DFT results

HSE06 gives a molybdenum-for-aluminum substitution in alpha-Al2O3 [R-3c] (charge +1, spin 1, about C1 symmetry, nucleus: Al with 6 O at 1.85 to 1.97 Å, 3.27 Å from the atom with the most spin) (remark: the isotropic part lacks core polarization) an a_iso(²⁷Al) of 6.67 MHz and a ²⁷Al anisotropic hyperfine constant b (A∥ = a + 2b) of 0.81 MHz. r2SCAN+rVV10 gives a shorted capacitor of tetragonal (P4mm) BaTiO3 (001) between Ru(0001) electrodes (11 cation planes thick, ending in BaO, hcp Ru strained to fit the film, single domain, planes counted from the interface that the polarization points away from) (remark: not checked against measurements; an interface reacted) an avg. cation Bader charge, cation plane no. 1 of 1.51 e, an avg. cation Bader charge, cation plane no. 2 of 2.24 e, an avg. cation Bader charge, cation plane no. 3 of 1.56 e, an avg. cation Bader charge, cation plane no. 4 of 2.28 e, an avg. cation Bader charge, cation plane no. 5 of 1.56 e and an avg. cation Bader charge, cation plane no. 6 of 2.28 e. r2SCAN molecular dynamics predicts that the B PKA in BN (hexagonal BN structure, atom with 3 N neighbours, 192 atoms at 0 K, lattice from r2SCAN+rVV10, recoil direction [-1 0.31 0.69 0.57] (47° from a bond), passing 0.8 Å from the N atom 4.0 Å along the path) has a maximum kinetic energy of any atom other than the PKA at a recoil energy of 27.1 eV of 2.6 eV, a maximum kinetic energy of any atom other than the PKA at a recoil energy of 29.7 eV of 3.4 eV, a maximum kinetic energy of any atom other than the PKA at a recoil energy of 35.7 eV of 8.2 eV, a maximum kinetic energy of any atom other than the PKA at a recoil energy of 39.1 eV of 11.9 eV and a maximum kinetic energy of any atom other than the PKA at a recoil energy of 42.8 eV of 15.8 eV. r²SCAN gives boron diffusing interstitially in Si2Zr [Cmcm] (B displacing Si from its lattice site at rest, top saddle point for migration within (010), 2 Si + 1 Zr neighbours, Si host atoms off their ideal sites) (remark: rough, from a coarse k-mesh) a relaxation volume of 11.6 Å^3. PBE0-D3(BJ) on r2SCAN+rVV10 geometries predicts that the reaction W-O + H2O → W-OH + H-O of one molecule with one W-O bond in glassy WO3 (scissile bond of 1.84 Å chosen to give a low-energy product, attacked W center 4-fold coordinated by O, departing O 2-fold by W with a bond angle of 122°) (remark: not checked against measurements; a learned potential made the glass; other bonds change too; its cells are open ones, with large voids; the search is unsure in glasses with a metal) has an E(pre-reaction complex) − E(empty glass) − E(free molecule) of -0.48 eV. LAK ΔSCF on r2SCAN geometries predicts that a Ga atom (with a share of the trapped electrons; neighbours O at 1.82, 1.87 and 1.99 Å; nearest metal In at 2.71 Å; 1.54 Å from the defect) at an O vacancy (charge 0; the missing O was bonded to 2 In and 1 Ga; nearest metals Ga at 1.5 Å, In at 1.7 Å, In at 2.5 Å, Ga at 2.8 Å and Zn at 3.1 Å) in a-InGaZnO (In:Ga:Zn = 2:3:1) (remark: not checked against measurements; a learned potential made the glass) has a Ga 2p binding energy relative to the average for gallium in the defect-free film of -0.21 eV. HSE06 ΔSCF gives an Al atom (bonded to 5 O at 1.81 to 1.98 Å; 2.3 Å from the defect's centre; 2.2 Å into the amorphous Al2O3 from the interface at the Ga face (0001) of GaN) at an O vacancy (charge +2; 1.1 Å into the amorphous Al2O3 from the interface at the Ga face (0001) of GaN) in a stack of Al2O3/GaN(0001) interface (remark: atoms' shifts narrowly missed their lab check; one small model of the interface; the glass has partly ordered; includes a wider rearrangement of the stack; the frozen core made Al's shifts 12% off in test molecules) a ΔEB(Al 2p) relative to the same atom in the defect-free system of 0.56 eV. ωB97X-D3(BJ) predicts that the product complex of the gas-phase ligand exchange Cu(iPr-amd) + SiCl4 → CuCl + SiCl3N(C(CH3)(NCH(CH3)2))(CH(CH3)2) (singlet; iPr-amd: N,N'-diisopropylacetamidinate) has a r(Si–N) for the bond made in the reaction of 1.71 Å and a Mayer bond order of the Si–N bond formed in the reaction of 1.16. r²SCAN gives a selenium-for-arsenic substitution in AlAs (charge +1, atom: As with 4 Al at 2.44 to 2.47 Å, 4.0 Å from the defect) a ground-state Bader charge of As of -1.99 e and a change in As Bader charge relative to the perfect crystal of 0.00 e. transition-state theory on r2SCAN+rVV10 gives the etch step *Ru + *F → RuF(g) (the Ru is an adatom, and takes F from the terrace) on Ru(10-10) with 1.1 F per nm² on its terrace (0.92 nm² cell) (remark: not checked against measurements; its electronic state is in doubt; r2SCAN+rVV10's magnetism here may be an artefact; the products lie above the transition state; the saddle may be that of another motion) a log10 of the rate constant for crossing the barrier (in s⁻¹) at 25 °C of 9.1, a log10 of the rate constant for crossing the barrier (in s⁻¹) at 250 °C of 10.6 and a log10 of the rate constant for crossing the barrier (in s⁻¹) at 600 °C of 11.4. RPBE gives Cl substituting for Cu at the (112)[1-10] symmetric tilt grain boundary in θ-CuAl2 (one solute atom per 0.83 nm²) (remark: not checked against measurements; the solute relaxes over 1 Å off that site) a segregation energy from its most stable form, off the lattice sites beside an empty Cu site, in bulk CuAl2 (negative if bound) (most stable site) of -1.33 eV. RPBE on rescaled r2SCAN geometries predicts that a free-standing [110] NW (diameter 0.56 nm) of OsSi [Pm-3m] (8 atoms/cell, cell formula Os4Si4, 300 K, I ∥ wire axis) (remark: not checked against measurements) has a ballistic conductance of 2.63 G₀, a ballistic conductance per unit cross-sectional area of 0.816 ×10¹⁵ S/m², a (G_bal/A)/(G_bal/A)_bulk of 1.70, an electrical conductivity normalized to the bulk value for the same constant relaxation time of 0.728 and a majority-spin fraction of the ballistic conductance of 41 %. r2SCAN+rVV10 gives La-doped rutile TiO2 with 1 La replacing Ti and 1 interstitial Li per 16 formula units (lowest-energy configuration found, relaxed to zero stress, space group P1, parent rutile axes with a ≤ b) (remark: this method missed its lab check; the rutile cell is partly reconstructed; the rutile cell can't hold a distortion that may lower it; undoped rutile TiO2 comes out much too soft) a frequency of the a-polarised soft phonon of 53 cm^-1, a soft TO mode frequency for E ∥ b of 157 cm^-1, a soft TO mode frequency for E ∥ c of 53 cm^-1, a fractional soft-mode contribution to ε_ion along a of 0.28, a soft-mode fraction of the ionic dielectric tensor component ε_ion,bb of 0.13 and a soft-mode fraction of the ionic dielectric constant along c of 0.17. ωB97M-V/C-PCM//B3LYP-D4 predicts that the aqueous oxidation of the Ge-Si bond of GeH3-SiH3 (a cluster model of SiGe) by H2O2 with F⁻ (3 further explicit waters, etchant at 1 mol/L, its parts already together, multistep oxidation) (remark: this method missed its lab check) has a relative free energy of the product complex (PC) at 25 °C, with the sum of the isolated reactants set to zero of -389.4 kJ mol⁻¹. HSE06 predicts that Hg on Ge's site in diamond-cubic Ge [Fd-3m] (at the measured lattice, charge -1, spin 1/2, about Cs symmetry, nucleus: Ge with 4 Ge at 2.44 to 2.45 Å, 3.94 Å from the atom with the most spin) (remark: probably depends on the cell's size; sensitive to the k-mesh; the isotropic part lacks core polarization) has a smallest-magnitude principal value of the ⁷³Ge hyperfine tensor of -3.04 MHz, a ⁷³Ge hyperfine principal value A2 (ordered by magnitude) of -3.11 MHz and a largest-magnitude principal value of the ⁷³Ge hyperfine tensor of -7.88 MHz. r2SCAN-D4//ωB97X-D3(BJ) predicts that e + Co(CO)(NO)(pyridine) → Co(CO)(NO)⁻ + pyridine (dissociative attachment, gas phase) (py: pyridine) (remark: not checked against measurements) has a 0 K thermochemical threshold energy of -0.02 eV.